First-principles data

Ta2Co3Ru (R-3m) by vdW-DF-C09 (remark: doubtful: it includes the strain energy of another functional's geometry) -> energy of mixing from TaCo2 and TaRu2 in the Fd-3m structure -1.080 meV/atom
Ta2CoRu3 (R-3m) by vdW-DF-C09 (remark: doubtful: it includes the strain energy of another functional's geometry) -> energy of mixing from TaCo2 and TaRu2 in the Fd-3m structure -10.57 meV/atom